Simulation summary

GGA-PBEsol gives Cd3In3P3Se2S in Cm (at 1.5 GPa) (remark: without LO-TO splitting) a maximum zone-center phonon frequency (no LO-TO splitting) of 350 1/cm.

GGA-PBEsol gives FeNbF6 in Fm-3m (remark: without LO-TO splitting) a maximum zone-center phonon frequency (no LO-TO splitting) of 556 1/cm.

GGA-PBEsol gives Ag3NbS4 in I-43m, cubic (remark: without LO-TO splitting) a maximum zone-center phonon frequency (no LO-TO splitting) of 385 1/cm.

GGA-PBEsol gives ZnGaAlS2O2 in C2 (+2% biaxial strain in the (001) plane, other dimensions held) (remark: without LO-TO splitting) a maximum zone-center phonon frequency (no LO-TO splitting) of 663 1/cm.

r²SCAN+D3(BJ) gives Ga4Al4TeSe7 in P3m1, trigonal (uniaxially strained by +1% along [11-20]) (remark: without LO-TO splitting) a maximum zone-center phonon frequency (no LO-TO splitting) of 457 1/cm.

GGA-PBEsol gives LaYPd2 in Fm-3m, cubic (remark: without LO-TO splitting) a maximum zone-center phonon frequency (no LO-TO splitting) of 137 1/cm.

MACE-MPA-0 (machine-learned potential) gives CdZn2WAs4 in I-42m, tetragonal (remark: without LO-TO splitting) a maximum zone-center phonon frequency (no LO-TO splitting) of 243 1/cm.

r2SCAN meta-GGA predicts that Ga3Al2N4P in Cm (-1% biaxial strain in the (010) plane) (remark: without LO-TO splitting) has a maximum zone-center phonon frequency (no LO-TO splitting) of 711 1/cm.

HSE06 hybrid DFT gives Ti4Ni4In2SbAs in I-4 (remark: without LO-TO splitting) a maximum zone-center phonon frequency (no LO-TO splitting) of 292 1/cm.

HSE06 hybrid DFT gives BaPdPt2O6 in Cmmm, orthorhombic (remark: without LO-TO splitting) a maximum zone-center phonon frequency (no LO-TO splitting) of 731 1/cm.

HSE06 hybrid DFT predicts that Li2GeSe3 in Imm2, orthorhombic (under biaxial strain of -1% in the (001) plane) (remark: without LO-TO splitting) has a maximum zone-center phonon frequency (no LO-TO splitting) of 367 1/cm.

GGA-PBEsol gives SrMgAgSn2 in I-4m2, tetragonal (remark: without LO-TO splitting) a maximum zone-center phonon frequency (no LO-TO splitting) of 238 1/cm.